Computed values

Compound & System & Method & Kinetic energy of the Cl along the normal (at 10.07 fs) [eV] & Kinetic energy of the Cl along the normal (at 21.82 fs) [eV] & Kinetic energy of the Cl along the normal (at 35.43 fs) [eV] & Kinetic energy of the Cl along the normal (at 48.54 fs) [eV] & Kinetic energy of the Cl along the normal (at 65.38 fs) [eV] & Kinetic energy of the Cl along the normal (at 85.03 fs) [eV] \\
\hline
initially bare TiN(111), ending in Ti, then modified (N replaced by 3 Cl: 3.2 per nm²) & recoil ejection of Cl from the surface, single recoil event of 5.047 eV, outermost Cl knocked outward at 0° to the surface normal, 3 Cl-Ti bonds to the substrate, 0.93 nm² supercell at 0 K & r2SCAN molecular dynamics & 4.35 & 3.28 & 2.42 & 1.84 & 1.35 & 1.06 \\